DFT results

HSE06 ΔSCF on r2SCAN+rVV10 geometries run on bare (0001)-oriented slab of hexagonal La2O3, surface O atom (bonded to 4 La; 0.9 Å below the adsorbate-free surface's top heavy atom) beside reacted HBr (split into Br (on La) and H (on O)), coverage = 0.83/nm2 (remark: its lab check passed, but had no case like this; the substrate's O line converged slowly; other products may be lower; a little less sure, as it converged slowly) finished: XPS chemical shift of O 1s from the substrate component = -0.14 eV